According to r2SCAN meta-GGA, As<sub>2</sub>Mg<sub>2</sub>Zn in P3m1 has a ΔE<sub>f</sub> of -0.6 eV/atom. At the DFT (PBEsol) level, O<sub>6</sub>PbSnTi<sub>2</sub> in Pmm2 shows a ΔE<sub>f</sub> of -2.4 eV/atom. According to r2SCAN+U, Fe<sub>2</sub>NiO<sub>4</sub> in R3m has a ΔE<sub>f</sub> of -1.5 eV/atom. In experiments on Fe2NiO4 (Fd-3m), the formation enthalpy is -1084 kJ/mol (298 K). At the r2SCAN meta-GGA level, MnCoB2 in P21/m shows a ΔE<sub>f</sub> of -0.3 eV/atom. At the r2SCAN meta-GGA level, MnFeNi2Sb2 in P-4m2 shows a ΔE<sub>f</sub> of -0.2 eV/atom. According to r2SCAN+U, RbNiFeF6 in Imma has a ΔE<sub>f</sub> of -2.7 eV/atom. At the DFT (PBE) level, Cl<sub>6</sub>CrCs<sub>2</sub>Sn in Fm-3m shows a ΔE<sub>f</sub> of -1.5 eV/atom. According to DFT (PBE), B<sub>2</sub>Ru<sub>3</sub>Tm in P6/mmm has a ΔE<sub>f</sub> of -0.5 eV/atom. According to DFT (PBEsol), ordered Mg<sub>0.5</sub>Hg<sub>0.5</sub>O in P6<sub>3</sub>/mmc has a ΔE<sub>f</sub> of -1.6 eV/atom. At the r2SCAN+rVV10 level, Cl<sub>5</sub>Cs<sub>2</sub>In in Cmcm shows a ΔE<sub>f</sub> of -2.0 eV/atom. At the r2SCAN meta-GGA level, AsIn<sub>3</sub>S<sub>4</sub>Zn in P1 shows a ΔE<sub>f</sub> of -0.7 eV/atom. At the DFT (PBE) level, CuRbSe<sub>4</sub>Sm<sub>2</sub> in Cmcm shows a ΔE<sub>f</sub> of -1.5 eV/atom. At the HSE06+D3 level, BeBr<sub>2</sub>FrH in P2<sub>1</sub>2<sub>1</sub>2<sub>1</sub> shows a ΔE<sub>f</sub> of -1.2 eV/atom. According to HSEsol, Cs2HgThI6 in Fm-3m has a ΔE<sub>f</sub> of -1.3 eV/atom. At the r2SCAN meta-GGA level, AgCdRbTe<sub>2</sub> in I-4m2 shows a ΔE<sub>f</sub> of -0.7 eV/atom. According to r2SCAN meta-GGA, CsMn3CdAs3 in P2221 has a ΔE<sub>f</sub> of -0.5 eV/atom. At the r2SCAN meta-GGA level, α-quartz GeO<sub>2</sub> shows a ΔE<sub>f</sub> of -1.8 eV/atom. When GeO2 (P3121) is measured, the formation enthalpy is -132.3 kcal/mol (hexagonal, α-quartz type, 298 K). At the BEEF-vdW level, ThCr2Si2-type As<sub>2</sub>BaPd<sub>2</sub> shows a ΔE<sub>f</sub> of -0.7 eV/atom. At the r2SCAN+rVV10 level, Cs<sub>4</sub>FeI<sub>2</sub>S<sub>2</sub> in Cmmm shows a ΔE<sub>f</sub> of -1.4 eV/atom. According to HSEsol, AgCl<sub>4</sub>Cs<sub>2</sub> in Cmce has a ΔE<sub>f</sub> of -1.5 eV/atom. According to r2SCAN meta-GGA, Sr2IrH5 in P4/nmm has a ΔE<sub>f</sub> of -0.7 eV/atom. At the r2SCAN meta-GGA level, Bi<sub>6</sub>LuMn<sub>5</sub> in R-3 shows a ΔE<sub>f</sub> of -0.1 eV/atom. According to r2SCAN+rVV10, CrMnS<sub>2</sub> in Pmc2<sub>1</sub> has a ΔE<sub>f</sub> of -0.9 eV/atom. At the r2SCAN meta-GGA level, BaCu<sub>2</sub>S<sub>4</sub> in P4<sub>2</sub>/mnm shows a ΔE<sub>f</sub> of -0.7 eV/atom.